{"formula": "Sn₂CoTa₆", "sg": "#157", "xc": "r2SCAN+SOC", "D(E) averaged from about 0.4 eV below to about 0.4 eV above E_F [states/eV per atom]": 0.567}
{"formula": "Al₂CaB₂O₇", "sg": "#155", "case": "Sn replacing Al, 1 in 8", "xc": "DFT (r2SCAN)", "net magnetic moment of the simulation cell (spin only) [Bohr magnetons]": 1, "largest local spin magnetic moment μ_spin [Bohr magnetons]": 0.217}
{"formula": "Cu₄RuY₅", "sg": "#123", "case": "(110) surface plane, 9.6 Å film", "xc": "DFT (r2SCAN)", "average nearest-neighbor distance [Å]": 2.818, "geometric slab thickness excluding atomic radii [Å]": 7.553, "shortest interatomic contact [Å]": 2.760}
{"formula": "Pd₅Mg₂P₂", "sg": "#123", "xc": "DFT (PBEsol)", "D(E) averaged from about 0.4 eV below to about 0.4 eV above E_F [states/eV per atom]": 0.242}
{"formula": "Hf₅C₃Sn₂", "sg": "#12", "case": "neutral vacant Sn site, 30-atom cell", "xc": "r2SCAN+SOC", "D(E) averaged from about 0.4 eV below to about 0.4 eV above E_F [states/eV per atom]": 0.344}
{"formula": "NiCo₂W", "case": "slab model of the (100) surface, about 9 Å thick ({110} on the underlying tetragonal axes), with Ir for the outermost Co", "xc": "hybrid DFT (HSE06)", "D(E) averaged from about 0.2 eV below to about 0.2 eV above E_F [states/eV per atom]": 0.498}
{"formula": "CrRaS₂", "sg": "#129", "case": "As replacing S (6-fold site), 1 in 16", "xc": "DFT (r2SCAN)", "D(E) averaged from about 0.4 eV below to about 0.4 eV above E_F [states/eV per atom]": 0.212, "spin polarisation of the electronic states near the Fermi level [%]": 99.00, "net magnetic moment of the simulation cell (spin only) [Bohr magnetons]": 31, "largest local spin magnetic moment μ_spin [Bohr magnetons]": 3.637}
{"formula": "Ti₂Sr₂Sb₂OF₂", "sg": "#139", "case": "Sn replacing Sb, 1 in 8", "xc": "DFT (PBEsol)", "substitution energy [eV]": 0.8}
{"formula": "LiLuSTe", "sg": "P3m1", "case": "(11-20) surface, 8.2 Å film", "xc": "AM05", "computed band gap [eV]": 2.2}
{"formula": "Ni₂Fe", "sg": "#189", "case": "neutral vacant Fe site (site 2 of 2), 27-atom cell, Fe-rich", "xc": "BEEF-vdW", "remark": "doubtful: it includes the strain energy of another functional's geometry", "energy of formation [eV]": 0.7}
{"formula": "PbClBr", "sg": "#62", "xc": "hybrid DFT (HSE06)", "computed largest energy gap near the Fermi level [eV]": 4.364, "computed occupied-unoccupied gap [eV]": 4.364}
{"formula": "Ga₂Ru₂YB", "sg": "#123", "case": "neutral antisite B on the Ga sublattice, 24-atom cell, from the pure elements", "xc": "hybrid DFT (HSE06)", "remark": "doubtful: it includes the strain energy of another functional's geometry", "energy of formation [eV]": 1.3}
{"formula": "beta-polonium", "measured": "band gap 0 eV (β, simple rhombohedral, metallic, no gap)", "xc": "DFT (LDA)", "remark": "doubtful", "computed band gap [eV]": 0.0}
{"formula": "Bi₄In₂Ba₃", "case": "slab model of the (010) surface, about 7 Å thick (on the ordered crystal's own axes), with Tl for the outermost In", "xc": "HSE12s", "computed band gap [eV]": 0.0}
{"formula": "Co₄ZrHf₂Si₄", "sg": "#71", "xc": "vdW-DF-cx", "D(E) averaged from about 0.4 eV below to about 0.4 eV above E_F [states/eV per atom]": 0.674}
{"formula": "AgGeSeS₂", "sg": "#12", "xc": "rVV10", "bulk elastic modulus [GPa]": 30}